Computed values

[r2SCAN meta-GGA] GeMg2P4Sn in I-4, #82: enthalpy of formation = -0.4 eV atom⁻¹
[r2SCAN meta-GGA] indium antimonate in Cmmm, #65: enthalpy of formation = -1.7 eV atom⁻¹
[r²SCAN+rVV10] CuInSe4Si in I-4, #82: enthalpy of formation = -0.5 eV atom⁻¹
[r2SCAN meta-GGA] RhSbSr in Pnma, #62: enthalpy of formation = -0.8 eV atom⁻¹